Ba2PdZn [R3m] was studied in r2SCAN+rVV10, where its heat of formation equals -0.43 eV/atom. Within DFT-HSE06, tantalum(V) oxide [Pmmn, no. 59] is found to have a heat of formation of -2.94 eV/atom. Experimentally, Ta2O5 (phase not stated) has a formation enthalpy of -2040 kJ/mol (298 K). Ni9In3H2 [P-3m1] was studied in DFT-r2SCAN, where its heat of formation equals -0.11 eV/atom. CuMg5O6 [C2/m, no. 12] was studied in r2SCAN+U, where its heat of formation equals -2.65 eV/atom. Within DFT-HSE06, ordered CuGaTe0.5S1.5 [C2, no. 5] is found to have a heat of formation of -0.62 eV/atom. Cu6Mn9O20 [C2/m, no. 12] was studied in r2SCAN+U, where its heat of formation equals -1.57 eV/atom. WSi [P4/nmm] was studied in DFT-r2SCAN, where its heat of formation equals -0.23 eV/atom. Within r2SCAN+rVV10, AgSn4Se5 [I4/m, no. 87] is found to have a heat of formation of -0.39 eV/atom.